Computed values

## Sr2GeO4 (space group P21/c, no. 14)
r2SCAN results
ε(0): 12.1

## BeScAlSe4 (space group I-4), on the lattice of BeGaAlSe4
PBEsol results
ε(0): 9.8

## calcium zirconium selenide Ca6ZrSe8 (space group Fm-3m, no. 225), +1.2% biaxial strain in the (111) plane
PBEsol results
ε(0): 14.1

## LaCuO2 (space group P63/mmc)
r2SCAN results
ε(0): 12.2

## beryllium zinc telluride BeZn3Te4 (space group P-4m2, no. 115), +2.4% biaxial strain in the (100) plane, other dimensions held
PBEsol results
ε(0): 11.3

## SrH2PbO2BrCl (space group Cm, no. 8)
PBEsol results
ε(0): 13.9

## wurtzite CdS (space group P63mc)
PBEsol results
remark: doubtful
ε(0): 9.6
measured: static permittivity 8.9 (300 K)

## scandium gallium aluminum nitride ScGa2AlN4 (space group P-42m, no. 111)
PBEsol results
ε(0): 10.9

## BaIn2TeSe3 (space group C2, no. 5), -3% biaxial strain in the (100) plane, other dimensions held
r2SCAN results
ε(0): 11.0

## ScAgSeTe (space group R-3m), at 1.5 GPa
PBEsol results
remark: doubtful
ε(0): 24.8

## K4IBrCl2F4 (space group Amm2, no. 38)
PBEsol results
ε(0): 8.1

## B3As2Sb (space group Imm2, no. 44), +1.2% biaxial strain in the (010) plane
PBEsol results
remark: doubtful
ε(0): 10.9

## MgGeP2O8 (space group C2/m, no. 12)
r²SCAN+D3(BJ) results
ε(0): 8.2

## SrAgSCl (space group P4/nmm, no. 129), +2.4% uniaxial strain along [001], other dimensions held
r²SCAN+D3(BJ)-ATM results
ε(0): 34.6

## barium bismuth tantalum oxide Ba2BiTaO6 (space group R-3, no. 148)
r²SCAN+D3(BJ)-ATM results
ε(0): 98.2

## K2Li2ZrTe4 (space group C222)
PBEsol results
ε(0): 10.9

## ScHOSe (space group P21/m, no. 11)
PBEsol results
ε(0): 17.4

## BeCd5S4Se2 (space group Cm, no. 8)
PBEsol results
remark: doubtful
ε(0): 10.3

## SrAs2Se4 (space group P1, no. 1)
PBEsol results
remark: doubtful
ε(0): 20.6

## In2Al3As3P2 (space group Imm2, no. 44), at 2 GPa
r2SCAN results
ε(0): 11.1

## KBiSe2 (space group R3m)
r2SCAN results
ε(0): 38.1

## TiSiO4 (space group Cmmm, no. 65)
r²SCAN+D3(BJ) results
ε(0): 55.6
measured: Ti0.5Si0.5O2 (alloy): static permittivity 23 (sol-gel film calcined at 600 C, 0.5 kHz to 13 MHz, approximate)

## scandium lutetium oxide ScLuO3 (space group P-6m2, no. 187)
PBEsol results
ε(0): 12.6

## KBrCl2 (space group R-3m, no. 166)
LDA results
ε(0): 11.1